crystal & space group & system & method & result \\
\hline
NbSi$_4$Ti & #22 & - & LDA & density of states within about 0.2 eV of the Fermi energy 0.264 states/eV per atom \\
I & I4/mmm & at 4 GPa & r2SCAN & density of states within about 0.2 eV of the Fermi energy 0.440 states/eV per atom; avg. Fermi velocity v$_F$ 13.59 10⁵ m/s \\